Computed values

[harmonic transition-state theory on RPBE//rev-vdW-DF2] reaction Rh(C2H4)2(acac)* → Rh(C2H4)2* + acac* on Rh(211) precovered with 1.7 acac per nm², 1.78 nm² cell, acac: acetylacetonate (remark: a lower path may have been missed; DFT didn't follow the whole path; may be too fast, as any rise to the separated fragments isn't counted; the reactant is unbound in this method, so this means little): decadic logarithm of the forward rate coefficient in s⁻¹ at 200 °C = 11.3, decadic logarithm of the forward rate coefficient in s⁻¹ at 300 °C = 11.8, decadic logarithm of the forward rate coefficient in s⁻¹ at 400 °C = 12.2
[GGA-PBEsol] perovskite-phase CaTiO3 with Ce occupying 1 of the Ti sites in 8 formula units, stress-free, space group P1, pseudocubic axes a ≤ b ≤ c, single domain at 0 K and fixed strain (remark: the same calculation in r2SCAN+rVV10 missed its lab check; the cell is polar, so this may be a frozen ferroelectric's response; r2SCAN+rVV10 overestimates undoped CaTiO3's permittivity): orientationally averaged static dielectric constant = 65.1, static εr (E ∥ a) = 69.1, static dielectric constant along b = 66.6, static relative permittivity along the c axis = 59.6
[HSE06 ΔSCF on r2SCAN geometries] molybdenite (moly disulfide) in P6_3/mmc, Ti at the Mo position next to Cl at the S position, 2H polytype, at the measured lattice, charge -1, atom: Ti with 5 S at 2.39 to 2.40 Å and 1 Cl at 2.47 Å, part of the defect (remark: such values missed their lab check, which had only other elements): Ti 2p core-level binding energy shift relative to substitutional Ti on the Mo site in charge state -2 = 0.64 eV
[PW6B95-D3(BJ)//ωB97X-D3(BJ) (ωB97X-V for some structures)] encounter complex in the gas-phase protolytic reaction of ReCl5 with HCOOH yielding Re(HCOO)Cl4 and HCl, triplet (remark: not checked against measurements; strong spin-orbit coupling is left out): relative enthalpy at 298 K (vs. separated reactants) = -67.3 kJ mol⁻¹
[DD-PBE0 on HSE06 geometries] alpha-quartz SiO2 in P3221, Ga on Si's site next to interstitial Cu, charge +1, spin 1/2, about C1 symmetry, nucleus: O with 2 Si at 1.68 Å and 1 Cu at 1.93 Å, 1.93 Å from the atom with the most spin: ¹⁷O isotropic hyperfine coupling constant = -24.5 MHz, A_dip(¹⁷O) (A∥ = A_iso + 2A_dip) = -5.66 MHz, ¹⁷O quadrupole coupling constant = 5.10 MHz, Voronoi atomic spin population ρ = 0.025 electrons
[r2SCAN on r2SCAN+rVV10 geometries] bare (110)-oriented tungsten surface, O atom (bonded to S) of intact adsorbed MeSO3H, coverage 0.88 per nm² (remark: at best metastable, as a reacted form is lower): net Bader charge of the oxygen atom in the ground state = -1.29 e
[DD-r2SCAN] elemental silicon, substitutional In dopant next to a substitutional In dopant, net spin 0 μB at charge 0 and 1 μB at charge -1 (remark: such values missed their lab check): vertical emission energy for radiative capture of an electron by the defect in charge state 0 = 0.22 eV, vertical photoionization energy for electron emission from charge state -1 = 0.56 eV, photon energy of vertical emission on hole capture at charge -1, if radiative = 0.58 eV, vertical hole photoionization energy of the defect in charge state 0 = 0.93 eV
[optB88-vdW//rev-vdW-DF2] SiH3Cl adsorbed on Si-terminated TaSi2(10-12) precovered with 15.7 F per nm², 1.53 nm² cell (remark: the same calculation in rev-vdW-DF2 missed its lab check on clean surfaces; the surface itself rearranges; the layer rearranges into a lower form than its reference; an adsorbed state may be short-lived; it may split as it lands; the layer has a lower arrangement that the search missed; the search may have missed a lower arrangement of the layer; may include a further rebuilding of the surface; it binds differently on the clean surface): ΔΔE_ads vs. clean surface (positive = weaker binding) = 0.30 eV
[PBEsol on HSE06 geometries] baddeleyite (zirconium(IV) oxide), Ti at the Zr position next to F at the O position, charge -1, spin 1, on the O site with 3 Zr at a mean 2.09 Å, about C1 symmetry, nucleus: F with 2 Zr at 2.15 to 2.26 Å and 1 Ti at 2.20 Å, part of the defect, 2.2 Å from the atom with the most spin: Voronoi atomic spin population ρ = 0.020 electrons
[r2SCAN with semicore states] amorphous In-Zn oxide (In:Zn = 5:1), O atom (bonded to 3 In at 2.07 to 2.14 Å), defect-free, quenched sample 7 (remark: such values missed their lab check; a learned potential made the glass): C_Q(¹⁷O) = 3.76 MHz
[HISS] Ga dangling bond with three N back-bonds plus an added Cl atom near the interface between Si3N4 and the polar faces of Al0.25Ga0.75N, 0.6 Å into the Al0.25Ga0.75N from interface 1, the metal face, (0001), of Al0.25Ga0.75N against Si3N4 (remark: one site in one model; the site was built around H, so may be tight; a lower structure may be missing; the passivant also bonds to other atoms; not checked against measurements): E_pass (vs. Cl2 molecules, EF at Al0.25Ga0.75N midgap, exothermic if negative) = -1.33 eV, passivation energy ΔE_pass with HCl as precursor and 1/2 H2 as by-product (negative = exothermic), EF at midgap of Al0.25Ga0.75N = -0.31 eV
[r2SCAN+rVV10] β-Si3N4(0001) with 6.0 NH2 and 6.0 NH per nm², band of the antisymmetric Si-N stretch of NH bonded to two Si (one mode per cell) at the reacting site after the step Ru(dmbd)(CO)3 → Ru(dmbd)(CO)2* + CO (dmbd = 2,3-dimethylbutadiene), 1.5 nm² cell (remark: such values missed their lab check in r2SCAN+rVV10; the product may have lower forms): ν̃_harm = 927 cm⁻¹
[HSE06 hybrid DFT] o-hafnium(IV) oxide in Pca2_1, Fe at the Hf position (remark: this method missed its lab check on levels): FWHM at 300 K of the luminescence from hole capture by a centre of charge -2 = 0.65 eV
[rev-vdW-DF2] OH-terminated 4H-SiC(0001) (one OH per surface Si atom), band of the Si-O stretch of OH bonded to Si (3 modes per cell) at the reacting site before the step O-H* + SiMe3(NMe2) → O-SiMe3* + HNMe2, 1.0 nm² cell (remark: an idealized termination): bond length averaged over the stretching bonds = 1.670 Å
[TASK on r2SCAN geometries] Si-doped AlSb (F-43m, 2.7×10²⁰ cm⁻³, 1.56% of Sb sites substituted), periodic array of neutral dopants, at the undoped r2SCAN+rVV10 lattice, no spin-orbit coupling (remark: not checked against measurements): penetration of the Fermi level into the valence band of the impurity-free host with as many holes in a uniform negative background = 0.115 eV
[LAK on r2SCAN geometries] amorphous InGaZnO_x (In/Ga/Zn molar ratio 2/1/3), O atom (bonded to 2 In and 1 Zn; 3.26 Å from the defect) at an O vacancy (charge 0; the missing O was bonded to 3 In; nearest metals In at 1.9 Å, In at 2.0 Å, In at 2.6 Å, Ga at 2.7 Å and Ga at 3.2 Å) (remark: such values missed their lab check; a learned potential made the glass): C_Q(¹⁷O) = 2.81 MHz